CoNiGeSi₃, slab cut parallel to the (112̄0) plane, approximately 8 Å thick, with Pt on the outermost Co sites
functional: GGA-PBE
WF: 4.67 eV

CaZn₂Ge₂ in P4/nmm
functional: PBE+D3(BJ)
computed band-gap energy: 0.00 eV

(100)-oriented WMoN₂ surface in Imm2, 8.6 Å thick
functional: GGA-PBEsol
density of states within about 0.2 eV of the Fermi energy: 0.593 states/eV per atom

Sc₃In₂N₅ in C2/m, titanium substituting for scandium (site 1 of 2), 1 of 9 replaced
functional: optB88-vdW
remark: doubtful
net magnetic moment of the simulation cell (spin only): 0.394 μ_B
maximum local spin moment: 0.217 μ_B